Calculated properties

HSE06 on r²SCAN geometries predicts that an O atom (bonded to 1 In, 1 Ga and 1 Zn; 2.87 Å from the defect) at an O vacancy holding one H (charge +1; as H on metal; the missing O was bonded to 1 In and 2 Ga; nearest metals In at 2.0 Å, Ga at 2.7 Å, Ga at 2.9 Å, Zn at 3.2 Å and Zn at 3.3 Å) in reduced-density amorphous InGaZnO4 (ρ = 4.75 g cm⁻³) (remark: such values missed their lab check; a learned potential made the glass; includes a lasting rearrangement of the glass) has a NQCC C_Q for ¹⁷O of 5.37 MHz.